compound; space group; case; method; remark; result
a free-standing (0001) film of 6 cation layers cut from hexagonal (P-3m1) La2O3; -; indexed on a 3.9 × 3.9 × 6.1 Å cell, 2×2 cell, bare, doped with 1 Sc for La per 53 Å² cell, dopants in the second cation layer; r²SCAN on r²SCAN+rVV10 geometries; not checked against measurements; "solution energy (taking up bixbyite Sc2O3 and giving off hexagonal La2O3) 0.882 eV per Sc; change in the vacuum level difference across the slab relative to the undoped slab (surface closer to the dopants minus surface farther away) 0.14 eV"
MoCl₅* + Si* → MoCl₄* + SiCl* on Mo₃Si(110) (Si termination, precovered with 8.9 Si per nm²); -; A = 1.35 nm²; rev-vdW-DF2; "this method missed its lab check on clean surfaces' barriers; it may split as it lands"; transition-state energy relative to the separately adsorbed reactants 0.73 eV
an O vacancy with added H near the interface of amorphous Al2O3 on SnO(001); -; 2.7 Å into the SnO from interface 1; HSE06+D3(BJ); "one site in one model; its depth differs with its charge"; "net magnetic moment (spin only) in charge state -1 0.00 μB; shortest bond length of the H atom, to Sn, charge state -1 1.857 Å; atomic charge of H in the intrinsic atomic orbital basis, charge state -1 -0.22 e"
the aqueous oxidation of the Si-H bond of SiH2(NH2)-H (a cluster model of hydrogen-rich nitride or polysilazane) by H2O2; -; 3 further explicit waters, etchant at 1 mol/L, multistep oxidation; ωB97M-V/SMD//B3LYP-D4; "this method missed its lab check; probably overstates the barrier, as another protonated group would leave first; probably too high, as this functional overestimates saddles with a long O-O bond"; "gas-phase electronic component of the free-energy barrier at 25 °C 69.9 kJ/mol; ΔΔG‡_solv (continuum model, 25 °C) 32.1 kJ/mol; zero-point component ΔE_ZPE of the Gibbs activation energy at 25 °C -7.3 kJ/mol; thermal enthalpy term ΔH‡_therm of the Gibbs energy of activation at 25 °C -1.5 kJ/mol; −TΔS contribution to ΔG‡ at 25 °C 4.6 kJ/mol"
CoCl_ad on the CoAl(110) facet terminated by both Al and Co and already bearing CH₃CH(CH₂)CH₃ at a surface density of 3.3 nm⁻²; -; A = 0.91 nm²; RPBE//rev-vdW-DF2; "the same calculation in rev-vdW-DF2 missed its lab check on clean surfaces; the program warned about an electronic state"; change in E_ads with respect to the pristine surface (positive = less strongly bound) -0.09 eV
Ru; P6₃/mmc, hexagonal; ordered alloy with rhenium at a site fraction x = 1/16 on the ruthenium sublattice, Ru₁₅Re (P-6m2), uncharged cell; r²SCAN; -; "average lattice parameter a referred to the host unit cell 2.707 Å; average lattice constant ⟨c⟩ in terms of the host cell 4.271 Å"
additional Ar atom in a-WN; -; average over simulation cells, zero-point energy not included; PBEsol on rescaled r²SCAN geometries; "not checked against measurements; a most stable site has a host atom moved to another place, and a lower one may have been missed; a learned potential made the glass"; lowest solution energy per atom vs. Ar gas 3.53 eV
cubic AlAs; F-43m, cubic; (111)[11-2] shear at a constant hydrostatic pressure of 4 GPa, other stress components relaxed, stress and strain relative to the hydrostatic state; r²SCAN; -; min. phonon freq. (31.5% shear strain, small-supercell q-points, excl. Γ acoustic modes, imaginary if < 0) 2.37 THz
cubic Y₂O₃; Ia-3, cubic; titanium at the yttrium position, charge +2, spin 1/2, on the Y site with 6 O at a mean 2.28 Å, about C1 symmetry, nucleus: Y with 6 O at 2.21 to 2.39 Å, 2.32 Å from the atom with the most spin; r²SCAN on HSE06 geometries; the isotropic part lacks core polarization; "A_iso(⁸⁹Y) 6.14 MHz; ⁸⁹Y uniaxial hyperfine constant (A∥ − a_iso)/2 -0.18 MHz"
Zn solute at the fcc Ir Σ5 (001) twist boundary; -; substitutional (Ir replaced), solute loading 1.35 atoms per nm²; r²SCAN + Landauer transport; "this method missed its lab check on pure metals' clean boundaries; may not be converged"; "additional specific resistance due to the solute 0.089 fΩ m²; specific resistance 0.692 fΩ m²; average probability of electron reflection 58.4 %; area-normalised Landauer conductance, G/A 0.8434 ×10¹⁵ S/m²"
4H-SiC; -; vacancy on the silicon sublattice adjacent to nitrogen at the carbon position, C_h–Si_k site pair, total magnetization 1 μ_B (q = -2) and 0 μ_B (q = -3); HISS; such values missed their lab check; spectral width of the emission at T = 0 K (h⁺ capture, initial q = -3) 0.45 eV
bixbyite In2O3; Ia-3; Ga on In's site next to N on O's site, charge +2, spin 1/2, on the In site with 6 O at a mean 2.19 Å, about C1 symmetry, nucleus: Ga with 4 O at 1.91 to 2.05 Å and 1 N at 1.92 Å, part of the defect, 1.92 Å from the atom with the most spin; r²SCAN on HSE06 geometries; -; "e²qQ/h for ⁶⁹Ga 16.6 MHz; spin density integrated over the atom's Voronoi cell -0.002 electrons"
wurtzite AlN; P63mc; C on N's site next to S on N's site, charge +1, spin 1/2, about Cs symmetry, nucleus: Al with 4 N at 1.88 to 1.90 Å, 4.76 Å from the atom with the most spin, mean of 2 alike; HSE; the isotropic part lacks core polarization; "smallest-magnitude principal value of the ²⁷Al hyperfine tensor 2.64 MHz; intermediate-magnitude principal value of the ²⁷Al hyperfine tensor 2.81 MHz; largest-magnitude principal value of the ²⁷Al hyperfine tensor 5.78 MHz"
substrate-free ZrO₂ film with a thickness of 4 cation layers, cut parallel to the (011) plane of the polar Pca21 crystal; -; c-axis polarization, 38 Å² cell, 3 H₂O added to each surface, 1 H⁺ relocated from the positively poled to the negatively poled surface; r²SCAN+rVV10; not checked against measurements; "tensile surface stress along the 5.27 Å in-plane lattice vector (compression negative) -0.43 N/m; surface stress σs perpendicular to the 5.27 Å cell vector (negative if compressive) 1.28 N/m; magnitude of the surface shear stress along the 5.27 Å cell edge 0.05 N/m"
reaction Al(CH₃)₃* → Al(CH₃)₂* + CH₃* on the Al/Ni termination of NiAl(110) precovered by PF₃ at 2.1 per nm²; -; A = 0.94 nm²; rev-vdW-DF2; -; "Al-C bond length in the transition state (breaking bond) 2.64 Å; transition-state imaginary-mode wavenumber with immobile slab atoms, sign dropped 78 cm-1; total net Bader charge of the adsorbed species in the TS geometry 0.20 e; ZPE difference between transition state and initial state 0.00 eV"
extra In atom at an interstitial site near the amorphous Al₂O₃/amorphous InGaZn₄O₇ interface; -; depth of 0.7 Å in amorphous InGaZn₄O₇ from interface 2, 5 O neighbor(s) in charge state +3, 5 O neighbor(s) in charge state +1; r²SCAN; "one site in one model; one charge is only metastable; includes a wider rearrangement of the stack; the defect moves or rebonds away from this site; not converged with the cell's size; the same calculation in HSE06 missed its lab check"; defect level (+3/+2) above EV of a-InGaZn₄O₇ 4.15 eV
alpha-Al₂O₃; -; vacancy on the oxygen sublattice adjacent to calcium at the aluminum position, charge 0, spin 1/2, about C1 symmetry, nucleus: O with 4 Al at 1.87 to 2.04 Å, 1.95 Å from the atom with the most spin; PBEsol on HSE06 geometries; -; "¹⁷O isotropic hyperfine coupling constant -19.8 MHz; anisotropic ¹⁷O hyperfine coupling constant b (A∥ = a + 2b) -4.18 MHz; ¹⁷O quadrupolar coupling constant CQ 1.38 MHz; spin density integrated over the atom's Voronoi cell 0.033 electrons"
α-GaN; -; vacancy on the gallium sublattice adjacent to cadmium at the gallium position, spin magnetic moments of 2 and 3 μB in charge states 0 and -1, respectively, metastable in charge state 0; HISS; "the same atoms are lower as another defect; may be a broken-symmetry spin state; the spin is unsure; the carrier changes its orbital on the way; from an extrapolated curve; such barriers missed their lab check, and real ones can be far lower"; height of the crossing point above the initial-state minimum in the configuration coordinate diagram, hole capture at q = -1 0.28 eV
a-InGaZnO (In:Ga:Zn = 1:2:1); -; "Ga atom (bonded to 5 O; 2.51 Å from the defect) at interstitial H (charge -1; as a hydroxyl; nearest metals Ga at 2.2 Å, Zn at 2.4 Å, Zn at 2.5 Å, Ga at 2.5 Å and Zn at 2.6 Å)"; r²SCAN; "such values missed their lab check; a learned potential made the glass; metals trap two of the electrons, and in HSE06 such forms are almost never as stable as charge +1; includes a lasting rearrangement of the glass"; "⁷¹Ga quadrupolar coupling constant C_Q 9.0 MHz; EFG asymmetry parameter η 0.69"
(10-10) face of beta-Si₃N₄ carrying 4.5 NH₂ and 4.5 NH groups per square nanometer; -; etch step (*N)3SiF + HCl(g) → (*N)2SiClF + *NH (HCl breaking the Si-N back bond), in-plane cell area of 1.32 nm²; rev-vdW-DF2//r²SCAN+rVV10; "not checked against measurements; a proton is already shared or passed in the adsorbed state"; adsorption energy of the pre-reaction complex (negative if exothermic) -1.30 eV
single Fe adatom at a close-packed step of fcc Co(100); -; -; r²SCAN+rVV10; this method missed its lab check on metal adatoms; adsorption energy at the base of the step, with respect to an isolated atom (negative means binding) -4.764 eV
amorphous In-Ga-Zn oxide (In:Ga:Zn = 5:1:3); -; In atom (bonded to 6 O at 2.10 to 2.42 Å), defect-free, quenched sample 5; r²SCAN; "such values missed their lab check, which had only other elements; a learned potential made the glass"; "¹¹⁵In NMR quadrupolar coupling parameter C_Q -166 MHz; EFG asymmetry parameter η 0.44"
surface-bound cyclo-CH(SiI₂)CHCHCHCH on Si-terminated, (210)-oriented HfSi (unit cell with b < c < a); -; -; optB88-vdW//rev-vdW-DF2; the same calculation in rev-vdW-DF2 missed its lab check; formation energy referenced to gas-phase HI, SiH₄, CH₄ and H₂ 1.43 eV
Σ3 (112)[1-10] symmetric tilt CSL boundary in CsCl-type RhAl with Al substituted by Zr; -; Γ = 1/0.87 atoms/nm²; r²SCAN; not checked against measurements; impurity segregation energy at the most favourable site with respect to a substitutional lattice site in bulk RhAl (negative = exothermic) -0.66 eV
gaseous Nb(CF3)Cl4; -; name: tetrachloro(trifluoromethyl)niobium; ωB97M-V//ωB97X-D3(BJ); -; "Cl 3p character of the vertically ionized orbital 34 %; F 2p character of the vertically ionized orbital 24 %; C 2p character of the vertically ionized orbital 16 %; Nb 4d character of the vertically ionized orbital 14 %; C 2s character of the vertically ionized orbital 8 %; root-mean-square radius of the orbital emptied on vertical ionisation 2.1 Å"
α-AlF₃(01-12) at its sixfold-coordinated site; -; ligand transfer F* + SiBr4 → Br* + SiFBr3, which hands Br to a top Al atom (originally bonded to 6 F), cell area 1.92 nm²; r²SCAN+rVV10; the saddle may be that of another motion; "zero-point correction to the activation barrier (from an intermediate) -0.01 eV; zero-point correction to the apparent activation barrier, measured from the separated reactants 0.03 eV"
monoclinic HfO2; P21/c; C on O's site next to W on Hf's site, charge -1, spin 1/2, on the O site with 4 Hf at a mean 2.20 Å, about C1 symmetry, nucleus: W with 1 C at 1.85 Å and 6 O at 2.00 to 2.71 Å, part of the defect and with the most spin; PBEsol on HSE06 geometries; "transition-metal guests' couplings missed their lab check; much of the isotropic part may be the PAW potential's error; the PAW potential made test molecules' isotropic parts too large; the orbital term is left out, and may be large; the isotropic part lacks core polarization"; isotropic hyperfine parameter a for ¹⁸³W -116 MHz
Ge(100)-(2×1), with one OH and one H on each dimer, and every OH on the same side of the row; -; "reaction O-H* + Si2Cl6 → O-Si(SiCl3)Cl2* + HCl (first ligand exchange; SiCl3 = trichlorosilyl), 1.28 nm² cell"; transition-state theory on ωB97M-V//r²SCAN+rVV10; "r2SCAN+rVV10 missed its lab check on barriers; a barrierless path may exist; a lower path may exist"; "lg(r/s⁻¹) per free surface site, gas → TS, 1 Torr, 300 °C 3.7; lg(r/s⁻¹) per free surface site, gas → TS, 1 Torr, 400 °C 3.1; log10 of the rate constant in s⁻¹ from the adsorbed state at 100 °C 7.6; log10 of the rate constant in s⁻¹ from the adsorbed state at 200 °C 8.5; log10 of the rate constant in s⁻¹ from the adsorbed state at 300 °C 9.2; log10 of the rate constant in s⁻¹ from the adsorbed state at 400 °C 9.6"
non-crystalline In-Zn oxide of metal composition In:Zn = 1:2; -; Zn atom (bonded to 4 O at 1.91 to 2.06 Å), defect-free, melt-quenched sample 4; HSE06 on r²SCAN geometries; "such values missed their lab check; a learned potential made the glass"; zinc-67 quadrupolar coupling C_Q 24.0 MHz
α-cristobalite SiO₂(101) surface with 4.9 single silanol groups per nm²; -; "Mo atom (in Cl3HMoO2; bonded to 2 O and 3 Cl, and to O of the surface) of the adsorbed product of the step O-MoCl4* + H2O2 → O-MoCl3(OOH)* + HCl (earlier: MoCl5 binds at O-H and loses Cl as HCl), adsorbed at a surface density of 0.61 × 10¹⁴ per cm²"; PBEsol ΔSCF on r²SCAN+rVV10 geometries; "not checked against measurements; the product may have lower forms; about the mean of a spin-split line; functionals disagree widely; less sure for a transition metal in a compound"; core-level Mo 3d5/2 binding-energy shift relative to Mo bonded to 6 C in gaseous hexacarbonylmolybdenum 2.89 eV
a-InGaZnO (In:Ga:Zn = 2:1:1); -; "O atom (bonded to 1 Ga and 3 Zn; 2.90 Å from the defect) at an O vacancy holding one H (charge -1; as H on metal; the missing O was bonded to 1 In, 1 Ga and 1 Zn; nearest metals Zn at 1.5 Å, Ga at 1.8 Å, In at 2.0 Å, Ga at 2.7 Å and Zn at 3.5 Å)"; HSE06 on r²SCAN geometries; "such values missed their lab check; a learned potential made the glass; the structure isn't a minimum in HSE06; it may ionize in a larger cell; metals trap two of the electrons, and in HSE06 such forms are almost never as stable as charge +1"; ¹⁷O NMR quadrupolar coupling parameter C_Q 3.10 MHz
hydroxylated h-La₂O₃(0001) with 10.0 OH nm⁻²; -; "surface O atom (bonded to H and 2 La, and to Al of the adsorbate; donating an H bond to O; 0.2 Å above the adsorbate-free surface's top heavy atom) beside the adsorbed product of the step O-H* + AlMe2Cl → O-AlMeCl* + CH4, adsorbed at a surface density of 0.83 × 10¹⁴ per cm²"; r²SCAN on r²SCAN+rVV10 geometries; "one of several forms of this termination; the surface is metastable, as it has a lower form; the product may have lower forms"; net Bader charge of the oxygen atom in the ground state -1.49 e